{"compound": "a 4-atom Rh cluster on bare α-Al2O3(0001)", "system": "lowest flat-lying form", "method": "r²SCAN+rVV10", "remark": "the flat form isn't level", "shortest Rh-Rh distance within the cluster [Å]": 2.36, "shortest distance to a surface O atom [Å]": 2.21, "net Bader charge on the cluster [e]": -0.25, "net Hirshfeld spin moment on the cluster [μB]": 4.0, "adhesion energy against the free cluster frozen in this shape (positive if bound) [eV]": 4.86}
{"compound": "4-atom Rh cluster on TiN(111), with a full layer of O in the places of the next N, and H on one O in three", "system": "most favorable stacked or standing-up configuration", "method": "r²SCAN+rVV10", "remark": "an idealized termination", "shortest Rh-Rh distance within the cluster [Å]": 2.33, "shortest distance to a surface O atom [Å]": 2.21, "net Bader charge on the cluster [e]": 0.62, "net Hirshfeld spin moment on the cluster [μB]": 6.5, "adhesion energy against the free cluster frozen in this shape (positive if bound) [eV]": 2.91}
{"compound": "Rh_5 on single-layer MoSe₂", "system": "most favorable stacked or standing-up configuration", "method": "r²SCAN+rVV10", "shortest Rh-Rh distance within the cluster [Å]": 2.39, "shortest distance to a surface Se atom [Å]": 2.28, "net Bader charge on the cluster [e]": 0.14, "net Hirshfeld spin moment on the cluster [μB]": 0.9, "adhesion energy against the free cluster frozen in this shape (positive if bound) [eV]": 5.40}
{"compound": "a 3-atom Rh cluster on α-cristobalite SiO2(101) with 4.9 Si-CH3 per nm²", "system": "lowest flat-lying form", "method": "r²SCAN+rVV10", "shortest Rh-Rh distance within the cluster [Å]": 2.39, "shortest distance to a surface H atom [Å]": 1.87, "net Bader charge on the cluster [e]": 0.06, "net Hirshfeld spin moment on the cluster [μB]": 2.8, "adhesion energy against the free cluster frozen in this shape (positive if bound) [eV]": 0.91}
{"compound": "Rh_2 supported on Si(100)(2×1)-F, two F per dimer (one on each dimer atom)", "system": "putative ground state, reactive adsorption included", "method": "r²SCAN+rVV10", "remark": "an atom lies within the surface; it reacts with the surface, and a lower structure may well be missing", "shortest Rh-Rh distance within the cluster [Å]": 3.25, "shortest distance to a surface Si atom [Å]": 2.25, "net Bader charge on the cluster [e]": -1.67, "net Hirshfeld spin moment on the cluster [μB]": 0.0, "adhesion energy against the free cluster frozen in this shape (positive if bound) [eV]": 9.22}
{"compound": "a 4-atom Rh cluster on β-Si3N4(10-10) with 4.5 NH2 and 4.5 NH per nm²", "system": "lowest heaped or upright form", "method": "r²SCAN+rVV10", "remark": "may include a change of the surface itself; an atom lies within the surface", "shortest Rh-Rh distance within the cluster [Å]": 2.38, "shortest distance to a surface N atom [Å]": 2.14, "net Bader charge on the cluster [e]": -0.37, "net Hirshfeld spin moment on the cluster [μB]": 0.1, "adhesion energy against the free cluster frozen in this shape (positive if bound) [eV]": 3.94}
{"compound": "Rh ad-cluster of 3 atoms on Cu(111)", "system": "most stable isomer lying flat on the surface", "method": "r²SCAN+rVV10", "shortest Rh-Rh distance within the cluster [Å]": 2.49, "shortest distance to a surface Cu atom [Å]": 2.37, "net Bader charge on the cluster [e]": -0.39, "net Hirshfeld spin moment on the cluster [μB]": 2.7, "adhesion energy against the free cluster frozen in this shape (positive if bound) [eV]": 7.28}
{"compound": "a 4-atom Rh cluster on monolayer MoTe2", "system": "lowest flat-lying form", "method": "r²SCAN+rVV10", "remark": "the flat form isn't level", "shortest Rh-Rh distance within the cluster [Å]": 2.41, "shortest distance to a surface Te atom [Å]": 2.49, "net Bader charge on the cluster [e]": -0.81, "net Hirshfeld spin moment on the cluster [μB]": 0.1, "adhesion energy against the free cluster frozen in this shape (positive if bound) [eV]": 7.81}
{"compound": "Rh ad-cluster of 5 atoms on Ir(111)", "system": "most stable isomer lying flat on the surface", "method": "r²SCAN+rVV10", "remark": "its magnetic state differs between methods", "shortest Rh-Rh distance within the cluster [Å]": 2.62, "shortest distance to a surface Ir atom [Å]": 2.56, "net Bader charge on the cluster [e]": 0.25, "net Hirshfeld spin moment on the cluster [μB]": 5.0, "adhesion energy against the free cluster frozen in this shape (positive if bound) [eV]": 14.74}
{"compound": "cluster of 2 Rh atoms on the clean W termination of WC(0001)", "system": "most stable isomer lying flat on the surface", "method": "r²SCAN+rVV10", "shortest Rh-Rh distance within the cluster [Å]": 2.88, "shortest distance to a surface W atom [Å]": 2.46, "net Bader charge on the cluster [e]": -1.23, "net Hirshfeld spin moment on the cluster [μB]": 0.6, "adhesion energy against the free cluster frozen in this shape (positive if bound) [eV]": 10.25}
{"compound": "Rh ad-cluster of 6 atoms on Pt(111)", "system": "most stable isomer lying flat on the surface", "method": "r²SCAN+rVV10", "remark": "its magnetic state differs between methods", "shortest Rh-Rh distance within the cluster [Å]": 2.57, "shortest distance to a surface Pt atom [Å]": 2.59, "net Bader charge on the cluster [e]": 0.80, "net Hirshfeld spin moment on the cluster [μB]": 8.1, "adhesion energy against the free cluster frozen in this shape (positive if bound) [eV]": 15.82}
{"compound": "a 3-atom Rh cluster on Ti(0001)", "system": "lowest flat-lying form", "method": "DFT (PBEsol)", "remark": "includes a change of the slab's own moment; the program warned about an electronic state; the slab's magnetism may be an artefact", "shortest Rh-Rh distance within the cluster [Å]": 2.76, "shortest distance to a surface Ti atom [Å]": 2.29, "net Hirshfeld spin moment on the cluster [μB]": 0.0, "adhesion energy against the free cluster frozen in this shape (positive if bound) [eV]": 18.43}
{"compound": "Rh ad-cluster of 5 atoms on Ru(0001)", "system": "most stable isomer lying flat on the surface", "method": "r²SCAN+rVV10", "remark": "the program warned about an electronic state", "shortest Rh-Rh distance within the cluster [Å]": 2.63, "shortest distance to a surface Ru atom [Å]": 2.50, "net Bader charge on the cluster [e]": -0.65, "net Hirshfeld spin moment on the cluster [μB]": 2.6, "adhesion energy against the free cluster frozen in this shape (positive if bound) [eV]": 16.06}
{"compound": "adsorbed rhodium cluster of 4 atoms on graphene", "system": "most stable isomer lying flat on the surface", "method": "r²SCAN+rVV10", "shortest Rh-Rh distance within the cluster [Å]": 2.54, "shortest distance to a surface C atom [Å]": 2.10, "net Bader charge on the cluster [e]": 0.54, "net Hirshfeld spin moment on the cluster [μB]": 5.6, "adhesion energy against the free cluster frozen in this shape (positive if bound) [eV]": 2.61}
{"compound": "Rh_4 on a bare (110)-oriented rutile TiO₂ substrate", "system": "most favorable stacked or standing-up configuration", "method": "r²SCAN+rVV10", "remark": "depends on the slab's thickness", "shortest Rh-Rh distance within the cluster [Å]": 2.44, "shortest distance to a surface O atom [Å]": 2.06, "net Bader charge on the cluster [e]": 0.60, "net Hirshfeld spin moment on the cluster [μB]": 2.0, "adhesion energy against the free cluster frozen in this shape (positive if bound) [eV]": 5.31}
{"compound": "Rh_4 on clean monoclinic HfO₂(1̄11)", "system": "most favorable stacked or standing-up configuration", "method": "r²SCAN+rVV10", "shortest Rh-Rh distance within the cluster [Å]": 2.40, "shortest distance to a surface O atom [Å]": 2.15, "net Bader charge on the cluster [e]": 0.06, "net Hirshfeld spin moment on the cluster [μB]": 1.8, "adhesion energy against the free cluster frozen in this shape (positive if bound) [eV]": 5.69}